crystal & system & functional & remark & XPS chemical shift of Al 2p3/2 from the substrate component [eV] \\
\hline
clean α-Al$_{2}$O$_{3}$(0001) & surface Al atom (bonded to 3 O, and to S of the adsorbate; 0.3 Å above the adsorbate-free surface's top heavy atom) beside intact adsorbed H2S, surface concentration Γ = 0.73 nm⁻² & HSE06 ΔSCF on r2SCAN+rVV10 geometries & its lab check passed, but had no case like this; at best metastable, as a reacted form is lower & -0.03 \\